DFT results

compound & case & theory & remark & Arrhenius desorption energy E$_{des}$ of the gaseous product, T = 250 °C [eV] & log10[k$_{des}$(product) (s⁻¹)] at 250 °C \\
\hline
amorphous HfO2 with 6.7 F per nm² & reaction F* + HfCp(NMe2)3 → NMe2* + Hf(C5H5)F(NMe2)2 (HfCp(NMe2)3 = (cyclopentadienyl)tris(dimethylamido)hafnium), 1.19 nm² cell, gas at 10 Pa & transition-state theory on rev-vdW-DF2//r2SCAN+rVV10 & not checked against measurements; one patch of a glass that a learned potential made; the slab has a lower form & 0.98 & 10.9 \\